SrRhCoO6 (space group P312), neutral Rh interstitial, 27-atom cell by HSE -> DOS near EF (about ±0.4 eV) 0.099 states/eV per atom, spin polarization P close to the Fermi level -14.38 %, net spin magnetic moment per cell 3 μ_B, maximum local spin moment 0.421 μ_B
monoclinic zirconium silicide (ZrSi2) (space group #15), Sb-for-Si substitution (next to 2 Si and 6 Zr), 1 out of 20 by HSE -> DOS near EF (about ±0.4 eV) 0.258 states/eV per atom
trigonal Ca3YAl8 intermetallic (space group #156) by rSCAN -> DOS near EF (about ±0.4 eV) 0.492 states/eV per atom
monoclinic GeSbTe3 (space group #12) by TASK -> DOS near EF (about ±0.4 eV) 0.318 states/eV per atom
SrIrCuZn (space group R3m), neutral Sr vacancy, 32-atom cell by HSE -> DOS near EF (about ±0.4 eV) 0.326 states/eV per atom
tetragonal PdTeI (space group #131), Se-for-Te substitution, 1 out of 8 by HSE (remark: doubtful: the cells may differ in a second way, such as a distortion that only some of them made, so their differences needn't come from the stated change) -> DOS near EF (about ±0.4 eV) 0.168 states/eV per atom
Y2Co4Si3P (space group P4mm), neutral H interstitial, 40-atom cell by LDA -> DOS near EF (about ±0.4 eV) 0.629 states/eV per atom, net spin magnetic moment per cell 2.637 μ_B, maximum local spin moment 0.356 μ_B
CdI2-type ZrTe2, Sr-for-Zr substitution, 1 out of 9 by TM (remark: doubtful) -> DOS near EF (about ±0.4 eV) 0.307 states/eV per atom